First-principles data

CaFeB in P4/nmm, neutral native B interstitial, 24-site supercell by r2SCAN -> density of states within about 0.4 eV of the Fermi level 0.539 states/eV per atom, spin polarisation near the Fermi level -33.12 %, net spin moment of the cell 11.31 μB, largest spin moment on one atom 1.745 μB
ReAl12 in Im-3, In substituting for Al, 4.17% In by HSE06 -> density of states within about 0.4 eV of the Fermi level 0.222 states/eV per atom
Co2Sn3 in P63/mmc, (0001) surface, 6.3 Å film by HSE06 (remark: doubtful: it includes the strain energy of another functional's geometry) -> surface energy 0.85 J/m²
Ti4FePd3 (110) surface in P4/mmm, 6.0 Å thick layer by r2SCAN -> mean distance to the nearest neighbour 2.596 Å, distance between the film's outermost nuclei 4.422 Å, shortest distance between two atoms 2.396 Å